First-principles data

| Crystal | Symmetry | System | Method | Remark | Result |
|---|---|---|---|---|---|
| EuNb₂O₆ | #123 | +2% uniaxial strain along [001], other dimensions held | DFT (PBEsol) | - | mean NN distance 2.056 angstrom; min. Nb–1NN distance 1.933 angstrom; distance from Nb to its farthest first-shell neighbor 2.108 angstrom |
| ReC₂ | #194 | on the lattice of ReB2 | DFT (PBEsol) | - | mean NN distance 1.966 angstrom; average of the 3 shortest interatomic distances from the C site 1.830 angstrom |
| B4As3Sb | Cm | -3% biaxial strain in the (001) plane, other dimensions held | DFT (PBEsol) | - | mean NN distance 2.040 angstrom; min. B–1NN distance 2.009 angstrom; distance from B to its farthest first-shell neighbor 2.193 angstrom |
| Na₉Ga₄ | #63 | +3% biaxial strain in the (001) plane, other dimensions held | DFT (r2SCAN) | - | mean NN distance 2.905 angstrom; min. Ga–1NN distance 2.387 angstrom; distance from Ga to its farthest first-shell neighbor 2.466 angstrom |
| ordered WHfSe₀.₅S₀.₅Te₃ | #6 | on the lattice of W2Mo2SeSTe6 | rev-vdW-DF2 | - | mean NN distance 2.652 angstrom; average of the 6 shortest interatomic distances from the Hf site 2.804 angstrom |
| Bi2RuFeO6 | R3 | +1% biaxial strain in the (0001) plane, other dimensions held | DFT (PBEsol) | - | mean NN distance 2.081 angstrom; min. Fe–1NN distance 1.985 angstrom; distance from Fe to its farthest first-shell neighbor 2.132 angstrom |
| NbMoCo₄ | #216 | -3.6% biaxial strain in the (001) plane, other dimensions held | DFT (PBEsol) | - | mean NN distance 2.371 angstrom; min. Nb–1NN distance 2.641 angstrom; distance from Nb to its farthest first-shell neighbor 2.782 angstrom |
| SnCuO₂ | - | freestanding sheet, +4.5% uniaxial strain in its plane, at right angles to a shortest lattice vector | DFT (PBE) | - | mean NN distance 2.029 angstrom; separation of the outermost nuclei along the surface normal 1.500 angstrom; min. O–1NN distance 1.924 angstrom; distance from O to its farthest first-shell neighbor 2.028 angstrom; in-plane strain perpendicular to the loading direction -2.208 % |
| BaMgS₂ | #166 | on the lattice of SrMgS2 | DFT (PBE) | - | mean NN distance 2.741 angstrom; average of the 6 shortest interatomic distances from the Ba site 3.029 angstrom |
| chromium nitride | #194 | on the lattice of MoN | DFT-LDA | doubtful | mean NN distance 2.133 angstrom; average of the 6 shortest interatomic distances from the Cr site 2.143 angstrom |
| Cd3HgZn2S6 | P3m1 | on the lattice of Cd3HgZn2Se6 | DFT (PBE) | - | mean NN distance 2.574 angstrom; average of the 4 shortest interatomic distances from the S site 2.625 angstrom |
| AlTiGeN | #187 | -3% biaxial strain in the (0001) plane, other dimensions held | rev-vdW-DF2 | - | mean NN distance 2.360 angstrom; min. Al–1NN distance 2.791 angstrom; distance from Al to its farthest first-shell neighbor 2.977 angstrom |
| Al₆PAs₅ | #156 | on the lattice of Ga6PAs5 | DFT (PBE) | - | mean NN distance 2.459 angstrom; average of the 4 shortest interatomic distances from the Al site 2.471 angstrom |
| TiNbCo₆ | #123 | +1.5% biaxial strain in the (001) plane, other dimensions held | DFT (r2SCAN) | - | mean NN distance 2.535 angstrom; min. Nb–1NN distance 2.560 angstrom; distance from Nb to its farthest first-shell neighbor 2.565 angstrom |
| ordered Hf₀.₅Zr₀.₅O₂ | #65 | +1.5% biaxial strain in the (001) plane, other dimensions held | DFT (PBE) | - | mean NN distance 2.117 angstrom; min. Hf–1NN distance 2.111 angstrom; distance from Hf to its farthest first-shell neighbor 2.130 angstrom |
| ordered Sc₀.₆Al₀.₄N | #166 | +1.5% shear strain between [1-100] and [0001] | DFT (PBEsol) | - | mean NN distance 2.121 angstrom; min. Al–1NN distance 2.076 angstrom; distance from Al to its farthest first-shell neighbor 2.107 angstrom |